Computed values

formula, symmetry, theory, remark, ω_max(Γ) [cm⁻¹]
TlLiMg3O4, Cm, SevenNet-0+D3(BJ) (machine-learned potential), without LO-TO splitting, 615
Ag2F5OP, "Imm2, no. 44", GGA-PBEsol, without LO-TO splitting, 902